Calculated properties

DFT (PBE) run on WC-type MoC finished: stiffness matrix element C13 = 163.2 GPa, stiffness matrix element C33 = 849.6 GPa, stiffness matrix element C44 = 252.6 GPa, isotropically averaged Drude plasma energy = 4.137 eV, basal-plane Drude plasma energy ħω_p = 4.308 eV, intraband plasma energy for polarisation parallel to the c axis = 3.771 eV
DFT (PBE) run on ZrTiS2Se2, sheet, +0.5% uniaxial strain along a shortest lattice vector finished: strain energy per atom = 0.125 meV per atom, σ2D (uniaxial, tensile positive) = 0.309 N/m
SevenNet-0 (machine-learned potential) run on MnBiS2Cl (C2/m) (remark: without LO-TO splitting) finished: highest Γ-point phonon frequency = 274 cm-1
PBE0@PBE run on GeP, 2D sheet, in-plane strain: +1%, biaxial finished: calculated Eg (direct) = 3.101 eV